Simulation summary

| Formula | Symmetry | Functional | ΔHf [eV per atom] |
|---|---|---|---|
| Ti4WAl3 intermetallic | P4/mmm | DFT (r2SCAN) | -0.33 |